| Formula | System | Method | Remark | Energy of the reaction-path starting point relative to the neutral site and H2S at infinite separation [eV] |
|---|---|---|---|---|
| a regular C-C bond near the interface of SiO2 on the polar faces of 4H-SiC (model 4) | 1.1 Å into the 4H-SiC from interface 1, the Si face, (0001), of 4H-SiC against SiO2, total charge 0, reaction: C-C + H2S → C-SH + H-C | RPBE | one path at one site in one model; an end point may not be fully relaxed; not checked against measurements | 2.50 |